Simulation summary

CaPbHgO4 (P2/m) | DFT (r2SCAN) | magnitude of the Hg quadrupole coupling constant 114 MHz | highest nuclear quadrupole resonance frequency of mercury 65.1 MHz
barium bismuth aluminum sulfide (BaBiAlS$_{4}$) (P2$_{1}$/m, #11), electrons in the conduction band | r²SCAN + spin-orbit coupling | peak thermoelectric power factor per relaxation time at 900 K 18 ×10¹⁰ W/(m K² s)
thallium chromium osmium oxide (TlCrOsO$_{6}$) (P312, #149), Mössbauer hyperfine parameters of 189Os | DFT (r2SCAN) | Os Mössbauer quadrupole coupling constant e²qQ -2.80 mm/s | principal component of the electric field gradient at the osmium site -3.93 ×10²¹ V/m² | EFG asymmetry parameter η at the Os site 0.87
barium lead manganese selenide (BaPbMnSe$_{3}$) (Cmcm, #63) | r²SCAN + spin-orbit coupling | orbital contribution to the Mn magnetic moment with spins oriented along [0.40 1 0] 0.019 μ_B | orbital contribution to the Mn magnetic moment with spins oriented along [1 −0.04 0] 0.020 μ_B
1T-tin(IV) selenide (P$\bar{3}$m1, #164), Nb on the Sn site (Nb$_\text{Sn}$) | DD-RSH-CAM | charge-state transition level (0/-) referenced to the VBM 1.27 eV | charge-state transition level (0/-) under the CBM 0.18 eV
CuLaSrSeS$_{2}$ (Cmcm, #63) | GW (G0W0@r²SCAN) | calculated band gap E$_{g}$ 2.60 eV
vanadia (V$_{2}$O$_{5}$) (C2/m, #12), F on the O site (F$_\text{O}$), 4i site at (0.15, 0, 0.48) | DD-RSH-CAM (remark: further charges may be stable) | charge-state transition level (+/0) referenced to the VBM 2.31 eV | charge-state transition level (+/0) under the CBM 2.00 eV
silver zinc gold fluoride (Ag$_{2}$ZnAuF$_{6}$) (P$\bar{1}$, #2) | DFT (r2SCAN) | principal component of the electric field gradient at the gold site -6.75 ×10²¹ V/m² | EFG asymmetry parameter η at the Au site 0.23 | magnitude of the Au quadrupole coupling constant 89.3 MHz | highest nuclear quadrupole resonance frequency of gold 45.0 MHz